DFT results

When Co<sub>4</sub>Ni<sub>8</sub>Cu [C2/m] is calculated with DFT (r2SCAN), the net magnetization is 1.03 μB/atom.
When a slab cut parallel to the (010) plane of Fe<sub>2</sub>P<sub>2</sub>O<sub>7</sub> (film thickness ~12 Å) is calculated with WC, the net magnetization is 0.73 μB/atom.
When a (110) slab of Pd<sub>5</sub>Ni [P4/mmm] (slab thickness = 7.7 Å) is calculated with DFT (LDA), the net magnetization is 0.31 μB/atom.
When a (110) slab of MnFe<sub>2</sub>PdNi<sub>2</sub> [P4mm] (slab thickness = 3.7 Å) is calculated with DFT (r2SCAN), the net magnetization is 2.06 μB/atom.
When a (100) slab of Sr<sub>2</sub>GdO<sub>4</sub> [Pbam] (slab thickness = 12.2 Å) is calculated with DFT (PBEsol), the net magnetization is 0.86 μB/atom.
We ran DFT (r2SCAN) on the (110) surface of MnFe2F8 [I-42m] (10.0 Å film) (remark: not the ground state) and found that its net magnetization is 1.36 μB/atom.
When BaUTe4 [C2/m] is calculated with DFT (PBEsol) (remark: doubtful: the k-mesh, or the interpolation on it, may be too coarse), the net magnetization is 0.33 μB/atom.
When NbFeNi<sub>2</sub> [I4/mmm] is calculated with DFT (PBEsol), the net magnetization is 0.43 μB/atom.
When a sheet of TiV2Se6 [C2/m] (1 layer) is calculated with rVV10, the net magnetization is 0.24 μB/atom.
We ran DFT (r2SCAN) on MnRh2Sb [I4/mmm] and found that its net magnetization is 1.12 μB/atom.
We ran DFT (r2SCAN) on VFe<sub>2</sub>Pd<sub>6</sub> [Fmmm] (remark: doubtful) and found that its net magnetization is 0.63 μB/atom.
When a (100) slab of Co<sub>3</sub>Pt<sub>4</sub>Ni [I4/mmm] (slab thickness = 9.4 Å) is calculated with DFT (r2SCAN), the net magnetization is 1.11 μB/atom.
We ran DFT (LDA) on CaMnCl4 [P2/m] and found that its net magnetization is 0.83 μB/atom.
We ran HSE12s on Mn<sub>4</sub>AuC<sub>2</sub>As [P-6m2] and found that its net magnetization is 1.69 μB/atom.
When a (010) slab of Sr<sub>2</sub>UCu<sub>2</sub>S<sub>5</sub> [C2/m] (slab thickness = 7.8 Å) is calculated with HSEsol, the net magnetization is 0.20 μB/atom.
We ran optB88-vdW on a (010) slab of IrIn<sub>2</sub>BiO<sub>8</sub> [Cmmm] (slab thickness = 3.5 Å) (remark: not the ground state) and found that its net magnetization is 0.16 μB/atom.
When a (110) slab of Co<sub>2</sub>Ge<sub>3</sub>O<sub>8</sub> [C2/m] (slab thickness = 14.7 Å) is calculated with hybrid DFT (HSE06), the net magnetization is 0.46 μB/atom.
We ran r2SCAN+D3(BJ)-ATM on a (11-20) slab of NaLiCuF<sub>6</sub> [P312] (slab thickness = 10.1 Å) and found that its net magnetization is 0.18 μB/atom.
When TaCrAlC [P-6m2] is calculated with DFT (r2SCAN), the net magnetization is 0.47 μB/atom.
We ran DFT (PBEsol) on a (100) slab of Fe<sub>2</sub>Pd<sub>3</sub>Ni [C2/m] (slab thickness = 15.8 Å) and found that its net magnetization is 1.32 μB/atom.
We ran optB88-vdW on CuCrO4 [Cmcm] and found that its net magnetization is 0.16 μB/atom.
When the (010) surface of CuMnBiSe3 [P21/m] (7.8 Å film) is calculated with DFT (PBEsol) (remark: not the ground state), the net magnetization is 0.83 μB/atom.
We ran hybrid DFT (HSE06) on Mn3GeC [I4/mcm] (remark: doubtful) and found that its net magnetization is 2.39 μB/atom.
We ran DFT (PBEsol) on the (110) surface of FeNiZn2 [P4/mmm] (5.5 Å film) and found that its net magnetization is 0.55 μB/atom.
When MnCoCdSi [P4mm] is calculated with r2SCAN+rVV10, the net magnetization is 0.69 μB/atom.
We ran hybrid DFT (HSE06) on Co<sub>3</sub>In<sub>2</sub>O<sub>8</sub> [C2/m] and found that its net magnetization is 0.08 μB/atom.
We ran DFT (r2SCAN) on DyCuSn [P6<sub>3</sub>mc] and found that its net magnetization is 1.58 μB/atom.
When a (101) slab of ThFe<sub>2</sub>Ge<sub>2</sub> [I4/mmm] (slab thickness = 3.8 Å) is calculated with DFT (r2SCAN), the net magnetization is 0.95 μB/atom.
We ran rMS-RPBEl on Rh<sub>3</sub>Ni<sub>5</sub> [Cmmm] (remark: doubtful) and found that its net magnetization is 0.69 μB/atom.
We ran DFT (r2SCAN) on a (10-10) slab of ScMnGe [P-62m] (slab thickness = 16.9 Å) and found that its net magnetization is 1.23 μB/atom.
We ran WC on Fe<sub>6</sub>BSiGe [P-6] and found that its net magnetization is 1.35 μB/atom.
We ran DFT (PBEsol) on FePd<sub>3</sub>Pt [Cm] and found that its net magnetization is 0.88 μB/atom.